Calculated properties

crystal	space group	system	theory	remark	result
wolframite-type MgO4W	P2/c, no. 13	silver-for-magnesium substitution, 1/4 substitution	r2SCAN+D3(BJ)-ATM	-	total spin moment per cell 1 μB; maximum atom-resolved spin moment 0.492 μB
Fe2MnNi2Pd	-	thin (110)-oriented layer, thickness ≈ 7 Å, indices referred to the ordered cell	DFT-PBEsol	-	density of states within about 0.2 eV of the Fermi energy 0.929 states/eV per atom; spin polarisation near the Fermi level -58.00 %; maximum atom-resolved spin moment 3.875 μB
C15 TiCo2	Fd-3m	Re substituting for Ti, 25% Re	DFT-PBEsol	-	length of lattice vector a 6.541 Å; average distance from the impurity site to the 16 nearest atoms 2.726 Å; change in average atomic volume -0.553 %
monoclinic As2BaP	C2/m, no. 12	-	SCAN+rVV10	doubtful: it includes the strain energy of another functional's geometry	formation enthalpy -0.8 eV/atom
monoclinic Cs3F6Ir	C2/m, no. 12	neutral interstitial oxygen, 30-site supercell	DFT (r2SCAN)	doubtful: differences from other cells or methods may come from unequal k-meshes, smearings or other settings	maximum atom-resolved spin moment 0.744 μB
tetragonal PtRu (110) surface	P4/mmm, no. 123	t_film = 5.7 Å	vdW-DF3-opt1	-	E_surf 2.8 J/m2
double perovskite Ca2MgO6W (010) surface	-	t_film = 8.3 Å	CHGNet 0.3.0 (machine-learned potential)	-	E_surf 1.2 J/m2
orthorhombic Au2CuPd5	Pbam, no. 55	lithium-for-palladium substitution (site 3 of 3), 1/20 substitution	DFT-PBEsol	-	energy of substitution -1.0 eV